DFT results

Task: estimate the LDA on r2SCAN+rVV10 geometries result for an unsupported (110) nanosheet comprising 6 cationic layers of t-HfO2 (P42/nmc) (planes indexed in a 3.6 Å × 3.6 Å × 5.2 Å cell, peroxide-type O adatom coverage of 2 per 26 Å² cell on each face) (remark: not checked against measurements; the bare film was held to its symmetry).
Answer: energy change from the bare film (per O added as a peroxide, taking up O2, negative if favorable) -0.568 eV

Q: What does LDA on r2SCAN+rVV10 geometries give for a free-standing (001) film of 6 cation layers cut from polar orthorhombic (Pca21) ZrO2 (polar axis c, with 1 × (O²⁻ added on the positive face and O²⁻ taken off on the negative face) per 27 Å² cell, faces named by its polarization as cut) (remark: not checked against measurements; the film left that phase as it relaxed, and what it became depends on the search; rough, as the bare film leaves this phase)?
A: The energy change from the bare film (per pair of charges put on the faces, negative if favorable) is -0.296 eV.

Task: estimate the r2SCAN+rVV10 result for an unsupported (001) nanosheet comprising 6 cationic layers of orthorhombic Pca21-Hf0.5Zr0.5O2 (1 H2O adsorbed per side and 1 H⁺ moved to the negative side from the positive side for every 26 Å², alternately stacked Hf and Zr planes, polar direction parallel to c) (remark: not checked against measurements; rough, as the bare film leaves this phase).
Answer: energy change from the bare film (per cell, taking up H2O, negative if favorable) -3.466 eV